DFT results

1. Au2GeSe2Te2Zn [P1, #1]: vdW-DF-C09 theoretical energy band gap 0.49 eV
2. Bi2S3 [R-3c, #167], uniaxial [0001] strain of +1.6%, laterally clamped: HSE theoretical energy band gap 1.73 eV [experimental value: unstrained Bi2S3 (Pnma): band gap = 1.3 eV (298 K)]
3. Br8Cd2GeSn [P-1, #2]: GW (G₀W₀@HSE06) theoretical energy band gap 3.77 eV
4. α-GeTe [R3m], at 1.5 GPa: HSE theoretical energy band gap 0.65 eV [experimental value: GeTe (R3m) at ambient pressure: optical gap = 0.8 eV (crystalline, approximate absorption edge, probably Burstein-shifted above the true gap)]
5. O4TiZn2 [Pbam, #55]: LAK theoretical energy band gap 2.76 eV [experimental value: O4TiZn2 (cubic inverse spinel, Fd-3m): optical gap = 3.56 eV (direct Tauc plot, phase assigned within multiphase powder, diffuse reflectance Tauc plot)]
6. FeNb5 [P4/mmm, #123], (001) biaxial strain, ε = -0.8%: HSE theoretical energy band gap 0.00 eV
7. Se4SnY2 [C2/m, #12]: HISS+SOC theoretical energy band gap 1.46 eV
8. B2Rh2Zn [I4/mmm, #139]: r²SCAN-L theoretical energy band gap 0.00 eV
9. Ca2MgS3 [Cc, #9]: r²SCAN theoretical energy band gap 4.04 eV
10. A15 GeNb3 [Pm-3n, #223]: HSE theoretical energy band gap 0.00 eV [experimental value: band gap = 0 eV (A15, a metal, no gap)]
11. AuCoCu [P3m1, #156], (11-20)-plane biaxial strain: +3%, cell clamped out of plane: HISS theoretical energy band gap 0.00 eV
12. BaPdSr3 [I4mm, #107]: optB88-vdW theoretical energy band gap 0.00 eV
13. Pd2PtSc [P4/mmm, #123], pressure: 10 GPa: mBEEF theoretical energy band gap 0.00 eV
14. AlGaN5Y3 [I4mm, #107]: HSE theoretical energy band gap 1.05 eV
15. Mg6SSe2Te3 [Pm, #6]: HISS theoretical energy band gap 3.16 eV
16. InAlPb2 [P4/mmm]: DFT-LDA theoretical energy band gap 0.00 eV